Simulation summary

Compound; Symmetry; Case; Functional; ΔE_sub [eV]
fergusonite lanthanum orthoniobate; C2/c; Cd_Nb, 1 in every 4 substituted; DFT (PBEsol); 11.63
La8PtPd5; I-4; Li substituting for Pd (site 1 of 2), 1 in 10; HSE06 hybrid DFT; 2.40